{"formula": "Ge", "case": "Ru interstitial, in the growth environment that most promotes this defect", "xc": "r²SCAN with HSE06 band edges", "remark": "further charges may be stable", "defect formation energy at the valence band maximum (q = +3) [eV]": 4.55, "defect formation energy at the valence band maximum (q = 0) [eV]": 3.98, "defect formation energy at the valence band maximum (q = -2) [eV]": 5.33}